Computed values

1. gas-phase electron–SbOF collision process yielding the SbO⁺ fragment ion, a neutral F atom and 2 free electrons: B2GP-PLYP-D3(BJ)//ωB97X-D3(BJ) (remark: not checked against measurements) thermochemical threshold Eth(0 K) 12.58 eV
2. CNH2* → NH2* + C* on N/Ti-terminated TiN(100): rev-vdW-DF2 (remark: this method missed its lab check) barrier height from the adsorbed reactant to the transition state 0.71 eV
3. unmodified HfO2(-111) in the monoclinic phase, ordered monolayer of the phosphonic acid C6H7O3P (R-PO(OH)2 → RPO3H* + H*, R = phenyl, H* on a surface anion), molecules packed at 4.58 per nm², 2 to a cell: rev-vdW-DF2 (remark: this kind of calculation missed its lab check; a proton has passed between the heads, so the equation gives their average form) SAM thickness (uncoated surface's top atom to molecules' top atom, H atoms excluded) 6.1 Å
4. O segregated to the coincidence interface between Rh(111) and Ti(0001), 1 solute per 1.00 nm², 16:13 surface unit cell match, twist angle 13.9°, Ti strain 1.6% and 1.6%: DFT-r2SCAN (remark: not checked against measurements; an idealized interface, with no sites tried inside the Ti; a lower structure may exist; the conductor would break within itself first) free-surface segregation energy from an interstitial site in bulk Rh (negative if bound) (solute on the Ti fracture surface) -7.13 eV
5. gaseous InF(NH2)2, name: diamidofluoroindium: B2GP-PLYP-D3(BJ)//ωB97X-D3(BJ) (remark: not checked against measurements) ionisation energy (vertical) 9.95 eV, adiabatic IE 9.02 eV, adiabatic electron affinity (EA_a) 0.97 eV, anion VDE 2.01 eV
6. gas-phase dissociative electron attachment e⁻ + SiH2(PMe3) → SiH(PMe3)⁻ + H: B2GP-PLYP-D3(BJ)//ωB97X-D3(BJ) (remark: not checked against measurements) thermochemical threshold Eth(0 K) 2.75 eV
7. gas-phase reaction MeCpH → MeCp + H, MeCpH: 1-methylcyclopentadiene: a collision-limit estimate on r2SCAN-D4//PBE0-D3(BJ) with Lindemann falloff (remark: not checked against measurements) log₁₀ kub (s⁻¹), upper bound at T = 300 °C and p(N2) = 100 Pa -11.8
8. fcc Rh(111) / Rh2Si-terminated MnP-type RhSi(101) junction, stack given from the bottom up, 12/3 in-plane cell matching, maximum strain 2.4%, parallel close-packed rows: DFT-r2SCAN (remark: an idealized interface) areal Bader charge density of the bottom Rh -4.1 e/nm², areal net Bader charge of the upper RhSi 4.1 e/nm²
9. inward migration of atomic hydrogen at the (0001) surface of ruthenium, 1.7 hydrogen atoms nm⁻², surface to subsurface (depth ≤ 2.15 Å), most stable site in each region: BEEF-vdW on rescaled rev-vdW-DF2 geometries effective barrier for the overall process, ZPE not included 1.03 eV
10. α-quartz silica in P3221, trigonal, H(i) center, spin-polarized, total moment 1 μB at charge state 0 and 0 μB at charge state -1: DD-r2SCAN (remark: one charge is never the lowest (negative U)) configuration coordinate displacement ΔQ for the 0/-1 transition 4.58 amu^½ Å, peak atomic displacement for the 0/-1 charge-state pair 0.60 Å
11. nitrogen substituting for oxygen in amorphous indium zinc oxide with In:Zn = 1:2, at an O site originally bonded to Zn at 1.93 Å, Zn at 2.07 Å, Zn at 2.07 Å, Zn at 2.15 Å, Zn at 2.16 Å: DFT-r2SCAN (remark: a learned potential made the glass; not checked against measurements, and a related check on crystals missed; a single hole may be bound too weakly; one site in one model) effective U parameter (correlation energy) 0.27 eV
12. gas-phase dissociative ionization e⁻ + Al(NEt2) → Al + NEt2⁺ (rearranged) + 2 e⁻: B2GP-PLYP-D3(BJ)//ωB97X-D3(BJ) (remark: not checked against measurements) thermochemical threshold Eth(0 K) 8.77 eV
13. gas-phase dissociative ionization e⁻ + Mg(NMe2) → Mg⁺ + NMe2 + 2 e⁻: ωB97M-V//ωB97X-D3(BJ) (remark: not checked against measurements) thermochemical threshold Eth(0 K) 8.72 eV
14. gaseous SnMe2(NH2)2, name: diamidodimethyltin: CCSD(T)//ωB97X-D3(BJ) (remark: not checked against measurements) ionisation energy (vertical) 8.75 eV, adiabatic IE 8.16 eV
15. bare Cu(111), reaction [C5HF6O2]* + Hf(NMe2)4 → NMe2* + [C5HF6O2]Hf(NMe2)3* (Hf(NMe2)4 = tetrakis(dimethylamido)hafnium) at a full inhibitor layer of hexafluoroacetylacetone (enol) (bound by Hhfac → C5HO2F6* + ½ H2; 2.7 per nm²), 1.48 nm² cell: rev-vdW-DF2//r2SCAN+rVV10 (remark: not checked against measurements; from a constrained structure, not a true saddle) energy of the transition state with respect to the separated reactants 1.20 eV, ETS − EIS, with the adsorbed state as initial state (IS) 1.70 eV
16. gas-phase dissociation AlMe2(NMe3) → AlMe2 + NMe3: B2GP-PLYP-D3(BJ)//ωB97X-D3(BJ) (remark: not checked against measurements) bond cleavage energy at 0 K 1.01 eV